First-principles data

B2GP-PLYP-D3(BJ)//ωB97X-D3(BJ) gives Ga(O₂CH)₂ → Ga(O₂CH) + O₂CH (gas phase) (remark: not checked against measurements) a dissociation energy at 0 K of 2.53 eV.
PBE0-D3(BJ)//ωB97X-D3(BJ) predicts that the gas-phase dissociation CoCp(PH3) → CoCp + PH3 (remark: not checked against measurements) has a dissociation energy at 0 K of 1.61 eV.
r2SCAN-D4//ωB97X-D3(BJ) predicts that F atom loss from gaseous SnF₂(NH₂)₂ to form SnF(NH₂)₂ (remark: not checked against measurements) has a dissociation energy at 0 K of 4.72 eV.
CCSD(T)//ωB97X-D3(BJ) gives Ba(OH)₂ → Ba(OH) + OH (gas phase) (remark: not checked against measurements) a dissociation energy at 0 K of 4.51 eV.